DFT results

Ca$_{2}$SbNbO$_{6}$ (P4/mmm) | BLYP | formation energy: -2.36 eV per atom